{"formula": "C6H16Al2Cl4N2", "sg": "P-1, triclinic", "xc": "HSE06+D3", "calculated minimum direct energy gap [eV]": 7.236}
{"formula": "MgTe", "sg": "P-3m1", "xc": "r2SCAN+D3(BJ)", "bulk modulus B0 [GPa]": 22}
{"formula": "LuF3", "sg": "Pmmn, orthorhombic", "xc": "HSE06", "calculated minimum direct energy gap [eV]": 8.713}
{"formula": "Al5PSb4", "sg": "I-4", "case": "at 3 GPa", "xc": "PBEsol", "Hill-averaged shear modulus GH [GPa]": 31.31, "aggregate Young's modulus Y (VRH) [GPa]": 82.02, "stiffness matrix element C11 [GPa]": 107.0, "stiffness matrix element C12 [GPa]": 50.67, "stiffness matrix element C13 [GPa]": 57.82}
{"formula": "C14H4I6N4", "sg": "P-1, triclinic", "xc": "PET-MAD-S 1.6+D3(BJ) (machine-learned potential)", "lowest Γ-point phonon frequency excluding acoustic modes (imaginary reported as negative) [cm⁻¹]": 27.15}
{"formula": "C6H8N2O2", "sg": "P21/c, monoclinic", "case": "under an applied pressure of 2 GPa", "xc": "HSE06+D3(BJ)", "calculated minimum direct energy gap [eV]": 3.251, "directionally averaged hole effective mass (harmonic mean) [mₑ]": 2.184}
{"formula": "Cu2CdGeTe4", "sg": "I-4, tetragonal", "case": "biaxially strained by -1.5% in the (001) plane", "xc": "vdW-DF2", "strain energy per atom [meV atom⁻¹]": 2.019, "⟨σ∥⟩ (tension positive) [GPa]": -0.658}
{"formula": "CSe2", "sg": "Pbcn", "case": "at 6 GPa", "xc": "rVV10", "volume per atom [A^3/atom]": 21}